Computed values

| crystal | method | charge state with the lowest formation energy at midgap E_F [e] |
|---|---|---|
| selenium ad-atom on a single freestanding sheet of 2H-phase WSe2 | rev-vdW-DF2 | 0.00 |